First-principles data

formula	case	functional	remark	S 2p3/2 core-level binding energy (CLBE, from the surface's pre-adsorption vacuum level, aligned to one measured peak) [eV]
clean α-Al$_2$O$_3$(1$\bar{1}$02)	S atom (in C2H5S; bonded to C, and to Al of the surface; accepting an H bond from O) of reacted EtSH (split into C2H5S (on Al) and H (on O)), coverage 0.82 per nm²	HSE06 ΔSCF on r2SCAN+rVV10 geometries	its lab check passed, but had no case like this; other products may be lower	166.66